At the r2SCAN meta-GGA level, cubic O6 Sb1 Sc1 Sr2 (Fm-3m) shows a high-frequency dielectric constant ε∞ of 3.87, a frequency of the softest optical mode at the Brillouin-zone center of -138 cm^-1 and a maximum phonon frequency ω_max at Γ (with NAC) of 824 cm^-1.
According to DFT (PBEsol), MgZrF6 (Fm-3m) has a high-frequency dielectric constant ε∞ of 2.04, a frequency of the softest optical mode at the Brillouin-zone center of 27 cm^-1 and a maximum phonon frequency ω_max at Γ (with NAC) of 653 cm^-1.